Q: What does DFT-PBEsol give for rocksalt lead monotelluride (Fm-3m)?
A: The density ρ is 8.346 g/cc, the average nearest-neighbor distance is 3.217 Å, the lattice constant a is 6.435 Å and the average of the 6 shortest interatomic distances from the Pb site is 3.217 Å.
As measured, it has a density of 8.16 g/cm³ (altaite, 293 K) and a = 6.454 Å (300 K).

Task: estimate the DFT-PBE result for NaY2Zn8In (Pmm2).
Answer: density ρ 5.952 g/cc, average nearest-neighbor distance 2.732 Å, lattice constant a 4.460 Å, cell length b 6.833 Å, c 7.679 Å and average of the 14 shortest interatomic distances from the Na site 3.162 Å

Task: estimate the DFT-PBE result for tetragonal NaAs (P4/mmm).
Answer: density ρ 3.952 g/cc, average nearest-neighbor distance 3.005 Å, lattice constant a 3.005 Å, c 4.555 Å and average of the 12 shortest interatomic distances from the As site 3.078 Å

Q: What does DFT-PBEsol give for monoclinic Ni3Al4 (C2/m)?
A: The density ρ is 4.803 g/cc, the average nearest-neighbor distance is 2.391 Å, the lattice constant a is 11.32 Å, the cell length b is 3.840 Å, the c is 4.741 Å and the lattice parameter β (conventional cell) is 107.6 degrees.

Q: What does DFT-PBEsol give for K2SiBrI5 (I4mm)?
A: The density ρ is 4.131 g/cc, the average nearest-neighbor distance is 2.861 Å, the lattice constant a is 7.873 Å, the c is 10.64 Å and the average of the 12 shortest interatomic distances from the K site is 3.882 Å.

Q: What does PBE+D3(BJ) give for delta1-molybdenum mononitride?
A: The density ρ is 9.195 g/cc, the average nearest-neighbor distance is 2.169 Å, the lattice constant a is 2.845 Å, the c is 2.834 Å and the shortest distance between molybdenum and a neighbouring atom is 2.169 Å.
Experimentally, it has a = 2.86, c = 2.8 Å (Bh (WC type)). Experimentally, MoN (hexagonal) has a density of 9.2 g/cm³ (298 K).

Q: What does DFT-r2SCAN give for tetragonal BaAl2SnO6 (I-42m)?
A: The density ρ is 6.163 g/cc, the average nearest-neighbor distance is 2.019 Å, the lattice constant a is 5.406 Å, the c is 7.485 Å and the average of the 20 shortest interatomic distances from the Ba site is 2.950 Å.

Task: estimate the DFT-PBE result for orthorhombic zinc tin nitride (ZnSnN2) (Ima2).
Answer: density ρ 6.287 g/cc, average nearest-neighbor distance 2.063 Å, lattice constant a 6.818 Å, cell length b 6.800 Å and c 9.667 Å

Q: What does DFT-PBE give for cubic ordered Si0.5Sn0.5 (Fm-3m)?
A: The density ρ is 5.388 g/cc, the average nearest-neighbor distance is 2.828 Å, the lattice constant a is 5.656 Å and the shortest distance between tin and a neighbouring atom is 2.828 Å.

Task: estimate the DFT-PBE result for tetragonal KTi2TaO6 (P4mm) (remark: not the ground state).
Answer: density ρ 4.782 g/cc, average nearest-neighbor distance 1.995 Å, lattice constant a 3.820 Å, c 9.799 Å and average Ti-site bond length (first coordination sphere) 2.000 Å

Q: What does DFT-r2SCAN give for cubic BaSrZr2O6 (Fm-3m)?
A: The density ρ is 5.734 g/cc, the average nearest-neighbor distance is 2.262 Å, the lattice constant a is 8.354 Å and the average of the 12 shortest interatomic distances from the Sr site is 2.954 Å.

Q: What does DFT-PBE give for trigonal PbSi2C3 (P3m1)?
A: The density ρ is 6.370 g/cc, the average nearest-neighbor distance is 1.940 Å, the lattice constant a is 3.307 Å, the c is 16.49 Å and the average of the 4 shortest interatomic distances from the Pb site is 2.199 Å.

Task: estimate the DFT-PBE result for trigonal Sr3CaNb2O9 (P-3m1).
Answer: density ρ 4.804 g/cc, average nearest-neighbor distance 2.134 Å, lattice constant a 5.814 Å, c 7.472 Å and average of the 6 shortest interatomic distances from the Ca site 2.259 Å

Task: estimate the DFT-PBEsol result for orthorhombic Co2FeAl (Cmmm).
Answer: density ρ 7.469 g/cc, average nearest-neighbor distance 2.423 Å, lattice constant a 5.604 Å, cell length b 11.26 Å, c 2.829 Å and shortest distance between cobalt and a neighbouring atom 2.411 Å

Task: estimate the DFT-r2SCAN result for monoclinic Hf2Pt2S7Se (Cm).
Answer: density ρ 6.754 g/cc, average nearest-neighbor distance 2.438 Å, lattice constant a 12.09 Å, cell length b 7.329 Å, c 7.229 Å and lattice parameter β (conventional cell) 126.2 degrees

Q: What does DFT-PBEsol give for Mn4S2TeSe (P-6m2) (remark: not the ground state)?
A: The density ρ is 5.964 g/cc.

Task: estimate the DFT (LDA) result for hexagonal Hf3Mo2Ga3 (P63/mcm).
Answer: density ρ 11.63 g/cc, average nearest-neighbor distance 2.669 Å, lattice constant a 7.700 Å, c 5.208 Å and average of the 8 shortest interatomic distances from the Mo site 2.669 Å

Task: estimate the DFT-PBE result for tetragonal LaY3Al8 (I-42d).
Answer: density ρ 4.113 g/cc, average nearest-neighbor distance 2.938 Å, lattice constant a 7.944 Å and c 15.90 Å

Task: estimate the DFT-PBEsol result for monoclinic ZrGeSi4O12 (C2).
Answer: density ρ 3.047 g/cc, average nearest-neighbor distance 1.651 Å, lattice constant a 9.195 Å, cell length b 4.906 Å, c 11.31 Å and lattice parameter β (conventional cell) 90.45 degrees

Task: estimate the DFT-PBE result for hexagonal Ta2VN3 (P-6m2).
Answer: density ρ 12.27 g/cc, average nearest-neighbor distance 2.172 Å, lattice constant a 2.901 Å, c 8.446 Å and average of the 6 shortest interatomic distances from the Ta site 2.218 Å

Task: estimate the DFT-PBE result for tetragonal IrCoAl2 (P4/mmm).
Answer: density ρ 9.962 g/cc, average nearest-neighbor distance 2.523 Å, lattice constant a 2.951 Å, c 5.839 Å and average of the 8 shortest interatomic distances from the Ir site 2.598 Å

Q: What does DFT-PBEsol give for rhombohedral PbHgTe2 (R-3m)?
A: The density ρ is 9.155 g/cc, the average nearest-neighbor distance is 3.077 Å, the lattice constant a is 4.416 Å, the c is 21.36 Å and the average of the 6 shortest interatomic distances from the Hg site is 3.043 Å.

Q: What does DFT-PBE give for monoclinic MgCu2SnSe4 (C2/m)?
A: The density ρ is 5.773 g/cc, the average nearest-neighbor distance is 2.594 Å, the lattice constant a is 12.69 Å, the cell length b is 3.764 Å, the c is 7.085 Å and the lattice parameter β (conventional cell) is 94.77 degrees.
When MgCu2SnSe4 (tetragonal, I-42m) is measured, the density is 5.188 g/cm³ (directly measured density).

Q: What does DFT-PBEsol give for SnGeSe2 (P4/mmm)?
A: The density ρ is 6.034 g/cc, the average nearest-neighbor distance is 2.885 Å, the lattice constant a is 4.082 Å, the c is 5.770 Å and the average of the 6 shortest interatomic distances from the Se site is 2.886 Å.

Q: What does DFT-PBEsol give for Ge7Sn (P3m1)?
A: The density ρ is 5.354 g/cc, the average nearest-neighbor distance is 2.480 Å, the lattice constant a is 4.088 Å, the c is 13.44 Å and the average of the 4 shortest interatomic distances from the Sn site is 2.588 Å.

Task: estimate the DFT-r2SCAN result for NiCo2Se4 (Fd-3m).
Answer: density ρ 6.903 g/cc, average nearest-neighbor distance 2.305 Å, lattice constant a 9.822 Å and average of the 4 shortest interatomic distances from the Se site 2.348 Å

Task: estimate the DFT-PBEsol result for rhombohedral YInFe2O6 (R32).
Answer: density ρ 6.590 g/cc, average nearest-neighbor distance 1.974 Å, lattice constant a 5.347 Å, c 12.56 Å and average of the 6 shortest interatomic distances from the Fe site 1.935 Å

Q: What does DFT-PBEsol give for rocksalt lanthanum monosulphide?
A: The density ρ is 5.809 g/cc, the average nearest-neighbor distance is 2.902 Å, the lattice constant a is 5.804 Å and the average of the 6 shortest interatomic distances from the La site is 2.902 Å.
In the lab, it shows a density of 5.75 g/cm³ (293 K) and a = 5.857 Å (rocksalt, powder XRD).

Q: What does DFT-PBEsol give for Au2AgIn3Sn6 (Cm)?
A: The density ρ is 9.006 g/cc, the average nearest-neighbor distance is 2.908 Å, the lattice constant a is 18.77 Å, the cell length b is 4.218 Å, the c is 7.475 Å and the lattice parameter β (conventional cell) is 103.8 degrees.

Task: estimate the DFT-PBE result for ScInN2 (Pna21).
Answer: density ρ 5.108 g/cc, average nearest-neighbor distance 2.127 Å, lattice constant a 6.167 Å, cell length b 7.105 Å, c 5.573 Å and average of the 4 shortest interatomic distances from the In site 2.192 Å

Q: What does DFT-PBE give for orthorhombic Ru2NiSi6 (Immm)?
A: The density ρ is 5.514 g/cc, the average nearest-neighbor distance is 2.351 Å, the lattice constant a is 3.851 Å, the cell length b is 6.029 Å, the c is 11.14 Å and the average of the 8 shortest interatomic distances from the Ru site is 2.478 Å.

Q: What does DFT-r2SCAN give for Ga4AsSb3 (Fmm2)?
A: The density ρ is 5.483 g/cc, the average nearest-neighbor distance is 2.546 Å, the lattice constant a is 8.515 Å, the cell length b is 8.522 Å and the c is 12.01 Å.